Computed values

According to r2SCAN+D4, MgCdSSe(010) surface [Pmc21, No. 26] (d_slab = 7.2 Å) has a surface energy of 0.5 J/m2.
At the r2SCAN+SOC level, a (110) slab of Ta-W-Ru compound Ta5W4Ru [P4/mmm, No. 123] (d_slab = 6.8 Å) (remark: doubtful: it includes the strain energy of another functional's geometry) shows a surface energy of 3.2 J/m2.
According to HSEsol, a (100) slab of Ca-La-Ir compound Ca2LaIr [Pnma, No. 62] (d_slab = 11.3 Å) (remark: doubtful: it includes the strain energy of another functional's geometry) has a surface energy of 0.9 J/m2.
According to PET-OMAD-S (machine-learned potential), Ga4NP2As(010) surface [Cm, No. 8] (d_slab = 3.7 Å) has a surface energy of 0.6 J/m2.
At the PBEsol level, a (100) slab of Ba-Pt-Au-Bi compound BaPtAuBi2 [P21/m, No. 11] (d_slab = 10.0 Å) shows a surface energy of 0.6 J/m2.
According to r2SCAN+rVV10, a (111) slab of Sc2CrH6 (scandium chromium hydride) [Fm-3m, No. 225] (d_slab = 3.7 Å) (remark: doubtful: it includes the strain energy of another functional's geometry) has a surface energy of 1.2 J/m2.
According to r2SCAN+rVV10, a (11-20) slab of Ba-Ni-Sn compound BaNiSn2 [R-3m, No. 166] (d_slab = 4.3 Å) has a surface energy of 0.9 J/m2.
According to HSE06, the (11-20) surface of Sr2NiGe [R3m] (6.3 Å film) (remark: doubtful: it includes the strain energy of another functional's geometry) has a surface energy of 0.7 J/m2.
At the HSE06 level, Rh(0001) surface [R-3m, No. 166] (d_slab = 19.6 Å) (remark: doubtful: it includes the strain energy of another functional's geometry) shows a surface energy of 2.0 J/m2.
At the HISS level, a (11-20) slab of SrTa2O6 (strontium tantalum oxide) [P-31m, No. 162] (d_slab = 5.3 Å) (remark: doubtful: it includes the strain energy of another functional's geometry) shows a surface energy of 0.8 J/m2.
At the PBEsol level, a (110) slab of V-Co-Al compound VCo4Al5 [P4/mmm, No. 123] (d_slab = 5.9 Å) (remark: doubtful) shows a surface energy of 2.4 J/m2.
At the r2SCAN level, a (110) slab of Ti-Mo-Sn compound TiMoSn [I4/mmm, No. 139] (d_slab = 4.4 Å) shows a surface energy of 1.6 J/m2.
At the r2SCAN level, a (100) slab of GdNiO3 (gadolinium nickel oxide) [Pnma, No. 62] (d_slab = 10.9 Å) shows a surface energy of 1.4 J/m2.
According to CHGNet 0.3.0 (machine-learned potential), the (10-10) surface of Cd3S2Se [P63mc] (10.9 Å film) has a surface energy of 0.2 J/m2.
According to PBEsol, the (010) surface of CoPS [P21/c] (8.0 Å film) has a surface energy of 1.7 J/m2.
According to HSE06, the (101) surface of Nb5S4 [I4/m] (9.3 Å film) (remark: doubtful: it includes the strain energy of another functional's geometry) has a surface energy of 1.6 J/m2.
According to r2SCAN+SOC, the (001) surface of La3Zn2 [I4/mmm] (9.5 Å film) (remark: doubtful: it includes the strain energy of another functional's geometry) has a surface energy of 0.7 J/m2.
According to LDA, a (11-20) slab of Sc-Au-Ag-Ga compound ScAu2AgGa2 [P-3m1, No. 164] (d_slab = 6.7 Å) (remark: doubtful: it includes the strain energy of another functional's geometry) has a surface energy of 1.4 J/m2.
According to r2SCAN, Ti3VC2N2(010) surface [C2/m, No. 12] (d_slab = 6.0 Å) has a surface energy of 3.0 J/m2.
According to PET-MAD-S 1.6 (machine-learned potential), the (11-20) surface of Au2Cu2Sn3Bi [P3m1] (8.6 Å film) has a surface energy of 0.8 J/m2.
At the MACE-MPA-0 (machine-learned potential) level, cubic Li2S(110) surface (d_slab = 12.0 Å) shows a surface energy of 0.5 J/m2.
At the PBEsol+SOC level, a (100) slab of NpOs2Si2 (neptunium osmium silicide) [I4/mmm, No. 139] (d_slab = 6.2 Å) shows a surface energy of 2.7 J/m2.
According to PBEsol, Ta4GaGeC2(11-20) surface [P-6m2, No. 187] (d_slab = 7.9 Å) has a surface energy of 2.8 J/m2.
According to r2SCAN+D3(BJ)-ATM, a (11-20) slab of YAgS2 (yttrium silver sulfide) [P3m1, No. 156] (d_slab = 8.0 Å) has a surface energy of 0.8 J/m2.
According to HISS, a (010) slab of Ba2Cu2HfS5 (barium copper hafnium sulfide) [C2/m, No. 12] (d_slab = 3.9 Å) (remark: doubtful: it includes the strain energy of another functional's geometry) has a surface energy of 0.4 J/m2.
At the PBEsol level, the (010) surface of Cd3ZnS2Se2 [Amm2] (15.8 Å film) shows a surface energy of 0.3 J/m2.
According to vdW-DF, a (110) slab of Cr-Fe-Co-Ga compound CrFeCoGa [F-43m, No. 216] (d_slab = 6.0 Å) (remark: doubtful: it includes the strain energy of another functional's geometry) has a surface energy of 1.8 J/m2.
At the r2SCAN level, a (100) slab of Pb2SnS3 (lead tin sulfide) [Pmmn, No. 59] (d_slab = 12.4 Å) shows a surface energy of 0.2 J/m2.
According to r2SCAN, the (11-20) surface of Ni2In3 [P-3m1] (4.4 Å film) has a surface energy of 1.1 J/m2.
At the r2SCAN+D3(BJ) level, a (010) slab of SrV2O6 (strontium vanadium oxide) [C2/m, No. 12] (d_slab = 7.3 Å) shows a surface energy of 0.7 J/m2.
At the r2SCAN level, a (001) slab of BaPdSi (barium palladium silicide) [P213, No. 198] (d_slab = 13.3 Å) shows a surface energy of 1.0 J/m2.
At the HSE06 level, a (101) slab of Ti-Ir-Rh compound Ti4IrRh [P4/mmm, No. 123] (d_slab = 11.6 Å) (remark: doubtful: it includes the strain energy of another functional's geometry) shows a surface energy of 2.6 J/m2.